BaCa5ZrO8 (space group Immm)
functional: DFT-PBEsol
formation energy from the elements: -3.07 eV atom⁻¹

Ba3IrO6 (space group C2/m)
functional: PBEsol0
calculated energy gap: 2.33 eV